First-principles data

VAg3 (Pm-3m), same cell size and shape as VPd3 | r²SCAN | softest optical mode frequency at q = 0 (negative if unstable): 153.9 cm^-1
γ''-NbNi3 (I4/mmm), +1% uniaxial strain parallel to [001] | GGA-PBEsol | softest optical mode frequency at q = 0 (negative if unstable): 177.2 cm^-1
LaAlGe (I41md), same cell size and shape as LaNiGe | PET-OMat-S (machine-learned potential) | softest optical mode frequency at q = 0 (negative if unstable): 99.72 cm^-1
K2Li2SeTe (P4mm), -1.2% uniaxial strain parallel to [110] | PET-OMat-S (machine-learned potential) | softest optical mode frequency at q = 0 (negative if unstable): 77.12 cm^-1
MgScPtAu (F-43m), same cell size and shape as MgScPtCu | optPBE-vdW | softest optical mode frequency at q = 0 (negative if unstable): 84.23 cm^-1
MgTiF6 (Fm-3m) | GGA-PBEsol | softest optical mode frequency at q = 0 (negative if unstable): 17.81 cm^-1 | average electronic part of the relative permittivity: 2.231 | isotropically averaged refractive index n(λ → ∞): 1.494 | optical birefringence (extraordinary minus ordinary): 0.000
MgCdPd3Si (R3m) | r²SCAN | softest optical mode frequency at q = 0 (negative if unstable): -43.77 cm^-1
Cu3AsS4 (P-43m), +2% strain along the [110] axis, no transverse cell relaxation | GGA-PBEsol | softest optical mode frequency at q = 0 (negative if unstable): 80.96 cm^-1